Computed values

m-HfO2, Nb-vacancy pair (Nb_{Hf}–V_{O}), oxygen site having 4 hafnium neighbours, mean distance 2.20 Å, excess of spin-up over spin-down worth 1 μB at charge -2 and 2 μB at charge -3, charge -3 relaxed to a metastable form by DD-r²SCAN (remark: from an extrapolated curve; such barriers missed their lab check, and real ones can be far lower) -> Marcus activation energy for electron capture by the defect in charge state -2 0.07 eV
diamond cubic Si (Fd-3m), vacancy of Si next to interstitial Cl, net spin 0 μB at charge +1 and 1 μB at charge 0 by DFT-HSE06 (remark: may be a broken-symmetry spin state; such barriers missed their lab check, and real ones can be far lower) -> non-radiative hole-capture barrier by Marcus theory, starting from charge state 0 0.73 eV